DFT results

Si-I, Se<sub>Si</sub>–Ga<sub>Si</sub> complex, charge 0, spin 1/2, about C3v symmetry, nucleus: Si with 4 Si at 2.36 Å, 5.83 Å from the atom with the most spin, mean of 6 alike by DFT-HSE06 (remark: probably depends on the cell's size; the isotropic part lacks core polarization) => ²⁹Si principal hyperfine coupling constant (smallest in magnitude) -18.6 MHz, middle principal silicon-29 HFC value by magnitude -18.8 MHz, largest-magnitude principal value of the ²⁹Si hyperfine tensor -20.2 MHz